compound, symmetry, method, C44 [GPa], Poisson's ratio (Hill), longitudinal sound speed in the polycrystalline material [km/s], transverse sound velocity vt of the polycrystalline aggregate [km/s], ΘD (elastic) [K]
Al₂CoRu, P4/mmm, PET-OMat-S (machine-learned potential), 120.9, 0.262, 6.715, 3.813, 541.6